Computed values

compound; method; remark; result
Al0.75Ga0.25As0.3125P0.5625Sb0.125/Ge on Ge(110); HSE06 + SOC; -; "valence band offset E_v(Al0.75Ga0.25As0.3125P0.5625Sb0.125) − E_v(Ge) -1.077 eV; calculated energy gap of Al0.75Ga0.25As0.3125P0.5625Sb0.125 1.755 eV; calculated energy gap of Ge 0.716 eV"
InxGa1−xN (x = 0.125)/AlxGa1−xN (x = 0.5) interface grown on GaN(0001); HSE06 + SOC; this method failed a lab check: barrier for holes; valence band offset E_v(In0.125Ga0.875N) − E_v(Al0.5Ga0.5N) 0.468 eV